First-principles data

| crystal | space group | system | method | remark | result |
|---|---|---|---|---|---|
| Co2PtAl3 | P4/mmm, tetragonal | - | HISS | - | computed band-gap energy 0.00 eV |
| (100)-oriented CaIrB surface | C2/m, monoclinic | 7.0-Å-thick slab | r²SCAN | - | E_surf 1.96 J/m2 |
| (11-20)-oriented HfTi2MoN4 surface | P-3m1, trigonal | 4.4-Å-thick slab | GGA-PBEsol | - | electron work function 3.52 eV |
| AuAg5Te8 | I-4, tetragonal | neutral native Au interstitial, 28 atoms per supercell, pure elements as reference | HSE | doubtful: it includes the strain energy of another functional's geometry | energy of formation 0.62 eV |